DFT results

Within hybrid DFT (HSE06), the (100) FrK2NbO4 surface [I-42m] (thickness t = 16.2 Å) is found to have a mean nearest-neighbor separation of 2.197 angstrom, a z_max − z_min of the slab's atomic positions of 14.80 angstrom and a smallest interatomic separation of 1.827 angstrom.
Hafnium substituting for molybdenum (next to 2 Mo and 6 V) in Mo4V3 [R-3] (1 out of 16) was studied in hybrid DFT (HSE06), where its ΔE_sub equals 1.04 eV.